{"formula": "InGaZnO4 (amorphous, quench rate = 270 K/ps)", "case": "Ga atom (bonded to 4 O; 2.83 Å from the defect) at interstitial H (charge -1; as a hydroxyl; nearest metals Ga at 2.3 Å, Ga at 2.8 Å, In at 3.3 Å, In at 3.3 Å and In at 3.6 Å)", "xc": "DFT-r2SCAN", "remark": "such values missed their lab check; a learned potential made the glass; metals trap two of the electrons, and in HSE06 such forms are almost never as stable as charge +1", "quadrupole coupling C_Q of ⁷¹Ga [MHz]": 31.3, "field-gradient asymmetry η": 0.43}